ZnInGaO$_4$ (#160), P$_{Zn}$ center, ordered model, charge +3, no free-carrier scattering, 1e20 defects/cm³ by PBEsol (partly with r2SCAN force constants) + T-matrix and Boltzmann transport (remark: the same calculation in r2SCAN missed its lab check on dopants that give free carriers; the real, disordered material conducts heat much less well) -> mode-averaged phonon scattering rate at 1.5 THz due solely to defect-induced mass disorder 0.15 ns⁻¹
exchange reaction VCl4(g) + BH3(g) → VHCl3(g) + BH2Cl(g) by collision-limit rate theory on r2SCAN-D4//ωB97X-D3(BJ) (remark: not checked against measurements; no saddle was found, and the real rate may be far lower; a second search found a slower path, over a saddle) -> upper bound on log10(k$_∞$/cm³ molecule⁻¹ s⁻¹) at 100 °C -13.7, upper bound on log10(k$_∞$/cm³ molecule⁻¹ s⁻¹) at 200 °C -12.3, upper bound on log10(k$_∞$/cm³ molecule⁻¹ s⁻¹) at 300 °C -11.3, upper bound on log10(k$_∞$/cm³ molecule⁻¹ s⁻¹) at 400 °C -10.7
monoclinic HfO$_2$ (#14), (Sn$_{Hf}$–W$_{Hf}$) defect complex, charge +1, spin 1/2, about C1 symmetry, nucleus: O with 1 W at 1.93 Å and 2 Hf at 2.17 Å, 1.93 Å from the atom with the most spin by PBEsol on HSE06 geometries -> isotropic hyperfine parameter a for ¹⁷O 3.44 MHz, ¹⁷O anisotropic HFCC A$_{aniso}$ (A∥ = A$_{iso}$ + 2A_aniso) -5.82 MHz, net spin within the atom's Voronoi cell 0.039 electrons
the gas-phase dissociative ionization e⁻ + Te(NMe2)(OH) → Te(OH) + NMe2⁺ (rearranged) + 2 e⁻ by r2SCAN-D4//ωB97X-D3(BJ) (remark: not checked against measurements) -> minimum energy thermochemically required for the reaction at 0 K 7.76 eV
the aqueous oxidation of the Ge-Ge bond of Ge(OGeH3)2(GeH3)-GeH3 (a cluster model of germanium under its native oxide) by HO2⁻, 3 further explicit waters, etchant at 1 mol/L, multistep oxidation by PBE0-D3(BJ)/SMD//B3LYP-D4 (remark: this method missed its lab check; the change with temperature is unreliable; ωB97M-V's barriers for Ge and SiGe are far above those from measured etch rates) -> decadic logarithm of the Eyring–Polanyi rate per bond in s⁻¹ at 80 °C with etchant at 1 mol dm⁻³ 2.0
bare ruthenium (0001) substrate, band of the rock of CH2 bonded to C and Ru (mixed with the bend of CH bonded to two C, Pt and Ru; twist of CH2 bonded to C and Ru; the higher in wavenumber of 2 such; one mode per cell) at the reacting site after the step Pt(MeCp)Me3 → C9H15Pt* + H* (Pt(MeCp)Me3 dissociates at a C-H bond of the ring's methyl), 1.0 nm² cell by rev-vdW-DF2 (remark: such values missed their lab check in r2SCAN+rVV10; the product may have lower forms) -> harmonic normal-mode frequency 666 1/cm
H$_2$O + Si(OH)$_3$(Si(GeH$_3$)$_2$(SiH$_3$)) → Si(OH)$_4$ + SiH(GeH$_3$)$_2$(SiH$_3$) (in water), undissociated molecules at 1 mol/L in pure water, no explicit solvent by LC-ωPBE-D3(BJ)/SMD//B3LYP-D4 (remark: checked against only a few measurements) -> G(products) − G(reactants) at 25 °C -98.6 kJ mol⁻¹
amorphous BN with sp² bonding, reaction B-N + H2S → B-SH + H-N of one molecule with one B-N bond, at one 1.41 Å bond picked for a low transition state, with the attacked B bonded to 3 N, and the leaving N to 3 B at angles of 112° and 123° to the bond by r2SCAN on r2SCAN+rVV10 geometries (remark: not checked against measurements; the glass is a bond-switching model) -> pre-reaction complex (PRC) formation energy from the free gas molecule and the empty glass host -0.09 eV
the reaction Sc(N(CH3)2)3* → Sc(N(CH3)2)2* + N(CH3)2* on Al/Sc-terminated Al3Sc(111) precovered with 3.4 N(CH3)2 per nm², 2.03 nm² cell by rev-vdW-DF2 (remark: the layer rearranges into a higher form than its reference, and a lower one may exist) -> length of the breaking Sc-N bond in the transition state 3.43 Å, ν$_{imag}$ of the transition state (magnitude, slab frozen) 109 1/cm, Q$_{ads}$^TS (Bader, net) -0.52 e, zero-point energy correction to the forward activation energy 0.01 eV
the gas-phase abstraction Ni(Me-amd)2 + OH → Ni(CH3NC(CH2)NCH3)(Me-amd) + H2O, Me-amd: N,N'-dimethylacetamidinate by PW6B95-D3(BJ)//ωB97X-D3(BJ) (remark: the same calculation in ωB97M-V missed its lab check on transition metals' reaction enthalpies) -> enthalpy of reaction at 298 K -88.8 kJ mol⁻¹
bixbyite-type In$_2$O$_3$(111), hydroxylated, with a bridging OH density of 3.4 nm⁻², reaction O-InMe2* + N2O → O-InMe(OMe)* + N2 (oxidant's insertion; following O-H* + InMe3 → O-InMe2* + CH4; the grafted In is bonded to one O and one OH of the surface), 1.78 nm² cell by r2SCAN+rVV10 (remark: charges from the smooth valence density) -> atoms-in-molecules (Bader) charge on the reacting indium in the activated complex 1.54 e, atoms-in-molecules (Bader) charge on the reacting carbon in the activated complex -0.30 e, atoms-in-molecules (Bader) charge on the reacting nitrogen in the activated complex 0.02 e, atoms-in-molecules (Bader) charge on the reacting oxygen in the activated complex -0.56 e
A-type La$_2$O$_3$, (Si$_{La}$–Va$_{O}$) defect complex, charge +2, spin 1/2, on the O site with 6 La at a mean 2.73 Å, about Cs symmetry by PBEsol on HSE06 geometries -> integrated spin density summed over all La sites 0.72 electrons, integrated spin density summed over all O sites 0.28 electrons, integrated spin density summed over all Si sites 0.00 electrons
amorphous multicomponent oxide with In, Ga and Zn cations in a mole ratio of 2:1:2, O atom (bonded to 2 In and 2 Zn; to 2 In and 1 Zn without the defect; 3.27 Å from the defect) at interstitial H (charge -1; as a hydroxyl; nearest metals Zn at 2.6 Å, Zn at 2.7 Å, In at 2.7 Å, Ga at 3.0 Å and Zn at 3.2 Å) by DFT-r2SCAN (remark: not checked against measurements; a learned potential made the glass; it may ionize in a larger cell; metals trap two of the electrons, and in HSE06 such forms are almost never as stable as charge +1; includes a lasting rearrangement of the glass; without the cell's charged background, about 0.2 eV higher per unit of positive charge; with the core hole its sign may differ) -> O 1s XPS binding energy shift (initial-state approximation) referenced to the mean of all O sites in the defect-free film -0.03 eV, change in the atom's initial-state O 1s binding energy on introducing the defect 0.21 eV
zinc-blende GaSb (F-43m), Ba on Ga's site, with the pure elements as reservoirs by r2SCAN+rVV10 with HSE06 band edges (remark: an unsure finite-size correction; not converged with the cell's size; not checked against measurements) -> formation energy for E$_F$ in the middle of the band gap 0.80 eV, preferred defect charge q with the electron chemical potential at mid-gap -1 e
YCoSi$_2$ (#63) by DFT-HSE06 (remark: not checked against measurements) -> ballistic conductance per unit area across the (001) plane 0.745 ×10¹⁵ S/m², ballistic conductance per unit area across the (100) plane 0.625 ×10¹⁵ S/m², ballistic conductance per unit area across the (010) plane 0.307 ×10¹⁵ S/m², ballistic conductance per unit area across the (110) plane 0.614 ×10¹⁵ S/m², ballistic conductance per unit area across the (101) plane 0.690 ×10¹⁵ S/m², ballistic conductance per unit area across the (011) plane 0.730 ×10¹⁵ S/m²
Mo at the Ru(0001)/N-terminated wurtzite AlN(000$\bar{1}$) coincidence interface, one solute atom per 0.76 nm², matched at 4:3 surface cells, rotated by 30°, AlN strained by 0.5% and 0.5% by RPBE (remark: the same calculation in r2SCAN missed its lab check; an idealized interface, with no sites tried inside the AlN) -> Δ(2γ_int) per solute atom in the Rice-Wang model, solute on the Ru fracture surface (negative = embrittling) 0.24 eV